Calculated properties

At the PBEsol level, phosphorus replacing oxygen in wurtzite BeO (P6$_3$mc) (dopant: P, 2.78%) shows a net spin moment of the cell of 1 μB and a largest spin moment on one atom of 0.287 μB.
According to BLYP, cubic BiCdCu (F$\bar{4}$3m) has a density of states within about 0.4 eV of the Fermi level of 0.380 states/eV per atom.
According to optB88-vdW, In substituting for Fe in D019 Fe3Sn (P63/mmc) (1 in 18) has a density of states within about 0.4 eV of the Fermi level of 0.805 states/eV per atom, a spin polarisation near the Fermi level of -28.36 %, a net spin moment of the cell of 39.59 μB and a largest spin moment on one atom of 2.417 μB.
At the MVS level, the hexagonal ZnCoZr(10$\bar{1}$0) surface (P$\bar{6}$2m) (thickness t = 11.7 Å) shows a work function of 3.68 eV.
According to r2SCAN+D4+SOC, As substituting for N (site 3 of 4) in Ga2Al3N4P (R3m) (1 in 12) has a substitution energy of 2.50 eV.
According to PET-OMat-S (machine-learned potential), the rhombohedral Zn$_4$La$_3$Mg(10$\bar{1}$0) surface (R$\bar{3}$m) (thickness t = 5.8 Å) has a surface energy of 0.77 J/m2.
According to HISS, a two-dimensional crystal of rhombohedral MgI$_2$ (R$\bar{3}$m) (3-layer slab) has an electron affinity of 2.44 eV.
At the BEEF-vdW level, tantalum replacing hafnium in cubic Cu$_4$IrHf (F$\bar{4}$3m) (1 out of 4) shows a substitution energy of 0.82 eV.